According to ωB97M-V//ωB97X-D3(BJ), the gas-phase DEA channel C$_{2}$F$_{5}$COF + e⁻ → CF$_{2}$CFO + CF$_{3}$⁻ (parent molecule: pentafluoropropionyl fluoride) (remark: not checked against measurements) has a thermodynamic threshold energy at 0 K of 1.77 eV.

At the CCSD(T)//ωB97X-D3(BJ) level, the gas-phase dissociative ionization e⁻ + SnHMe → SnH + CH3⁺ + 2 e⁻ (remark: not checked against measurements) shows a thermodynamic threshold energy at 0 K of 12.11 eV.

At the B2GP-PLYP-D3(BJ)//ωB97X-D3(BJ) level, the gas-phase dissociative ionization e⁻ + Ti(OMe)4(OH2) → Ti(OMe)4⁺ + H2O + 2 e⁻ (remark: not checked against measurements) shows a thermodynamic threshold energy at 0 K of 9.15 eV.

According to ωB97M-V//ωB97X-D3(BJ), the gas-phase dissociative ionization e⁻ + SnMeCl2 → SnMeCl⁺ + Cl + 2 e⁻ (remark: not checked against measurements) has a thermodynamic threshold energy at 0 K of 11.06 eV.

According to ωB97M-V//ωB97X-D3(BJ), the gas-phase dissociative ionization e⁻ + AlMe2(nBu) → AlMe(nBu) + CH3⁺ + 2 e⁻ (remark: not checked against measurements) has a thermodynamic threshold energy at 0 K of 13.41 eV.

According to CCSD(T)//ωB97X-D3(BJ), dissociative electron ionisation of an isolated CH$_{2}$ClCH$_{2}$Cl molecule giving neutral CH$_{2}$ClCH$_{2}$, Cl⁺ and 2 outgoing electrons (parent molecule: 1,2-dichloroethane) has a thermodynamic threshold energy at 0 K of 16.43 eV.

At the ωB97M-V//ωB97X-D3(BJ) level, the gas-phase ion-pair formation e⁻ + CuH(acac) → CuH⁺ + acac⁻ + e⁻ (acac: acetylacetonato) (remark: not checked against measurements) shows a thermodynamic threshold energy at 0 K of 9.18 eV.

According to ωB97M-V//ωB97X-D3(BJ), the gas-phase electron-impact dissociative ionization InH$_{3}$(CO) + e⁻ → InH$_{3}$⁺ (weakly bound complex) + CO + 2e⁻ (remark: not checked against measurements) has a thermodynamic threshold energy at 0 K of 9.87 eV.

At the ωB97M-V//ωB97X-D3(BJ) level, the gas-phase dissociative electron attachment e⁻ + GaCl2(NC4H8) → GaCl2⁻ + NC4H8 (ligand: pyrrolidino) (remark: not checked against measurements) shows a thermodynamic threshold energy at 0 K of -0.04 eV.

According to r²SCAN-D4//ωB97X-D3(BJ), the gas-phase dissociative ionization e⁻ + CHClBr → CHBr⁺ + Cl + 2 e⁻ (remark: not checked against measurements) has a thermodynamic threshold energy at 0 K of 12.73 eV.

According to r²SCAN-D4//ωB97X-D3(BJ), the gas-phase electron-impact dissociative ionization SnF$_{4}$(AsH$_{3}$) + e⁻ → AsH$_{3}$⁺ + SnF$_{4}$ + 2e⁻ (remark: not checked against measurements) has a thermodynamic threshold energy at 0 K of 10.20 eV.

According to r²SCAN-D4//ωB97X-D3(BJ), the gas-phase dissociative ionization e⁻ + HfCl2(NEtMe) → HfCl2 + NEtMe⁺ (rearranged) + 2 e⁻ (remark: not checked against measurements) has a thermodynamic threshold energy at 0 K of 9.49 eV.

According to CCSD(T)//ωB97X-D3(BJ), the gas-phase dissociative electron attachment e⁻ + SeMeBr → SeBr⁻ + CH3 (remark: not checked against measurements) has a thermodynamic threshold energy at 0 K of 0.08 eV.

At the CCSD(T)//ωB97X-D3(BJ) level, the gas-phase dissociative electron attachment e⁻ + GeH2Me → GeHMe + H⁻ (remark: not checked against measurements) shows a thermodynamic threshold energy at 0 K of 1.66 eV.

According to r²SCAN-D4//ωB97X-D3(BJ), the electron-attachment-induced fragmentation of an isolated (AlBr$_{3}$)2 cluster into AlBr$_{3}$⁻ and AlBr$_{3}$ (remark: not checked against measurements) has a thermodynamic threshold energy at 0 K of -0.45 eV.

At the B2GP-PLYP-D3(BJ)//ωB97X-D3(BJ) level, the gas-phase dissociative electron attachment e⁻ + Me2NNH2 → CH3NNH2⁻ + CH3 (parent molecule: 1,1-dimethylhydrazine) (remark: not checked against measurements) shows a thermodynamic threshold energy at 0 K of 2.75 eV.

According to B2GP-PLYP-D3(BJ)//ωB97X-D3(BJ), the gas-phase dissociative ionization e⁻ + AlMe2Ph → AlMe2⁺ + Ph + 2 e⁻ (remark: not checked against measurements) has a thermodynamic threshold energy at 0 K of 10.16 eV.

At the PBE0-D3(BJ)//ωB97X-D3(BJ) level, the AsFBr⁺ + Br + 2e⁻ channel in electron ionization of gaseous AsFBr$_{2}$ (remark: not checked against measurements) shows a thermodynamic threshold energy at 0 K of 11.44 eV.

According to r²SCAN-D4//ωB97X-D3(BJ), dissociative electron ionisation of an isolated GaCl$_{2}$(AsH$_{3}$) molecule giving neutral GaCl(AsH$_{3}$), Cl⁺ and 2 outgoing electrons (remark: not checked against measurements) has a thermodynamic threshold energy at 0 K of 15.54 eV.

According to r²SCAN-D4//ωB97X-D3(BJ), the gas-phase electron-impact dissociative ionization PI + e⁻ → P⁺ + I + 2e⁻ (remark: not checked against measurements) has a thermodynamic threshold energy at 0 K of 12.96 eV.

According to PBE0-D3(BJ)//ωB97X-D3(BJ), the gas-phase reaction e + Hf(SH) → Hf⁺ + SH + 2e (remark: not checked against measurements; an atom's spin-orbit lowering may be too small; the neutral has a lower form) has a thermodynamic threshold energy at 0 K of 10.36 eV.

At the CCSD(T)//ωB97X-D3(BJ) level, the gas-phase dissociative ionization e⁻ + SiCl2BrI → SiCl2Br⁺ + I + 2 e⁻ (remark: not checked against measurements) shows a thermodynamic threshold energy at 0 K of 10.75 eV.

At the B2GP-PLYP-D3(BJ)//ωB97X-D3(BJ) level, the gas-phase dissociative ionization e⁻ + Mo(OMe)3 → Mo(OMe)2 + OCH3⁺ (rearranged) + 2 e⁻ (remark: not checked against measurements; a ground state's spin is unsure) shows a thermodynamic threshold energy at 0 K of 11.13 eV.

At the ωB97M-V//ωB97X-D3(BJ) level, the gas-phase dissociative ionization e⁻ + Zn(OEt)2 → Zn(OEt)⁺ + OEt + 2 e⁻ (remark: not checked against measurements; a structure keeps a stray imaginary mode) shows a thermodynamic threshold energy at 0 K of 11.66 eV.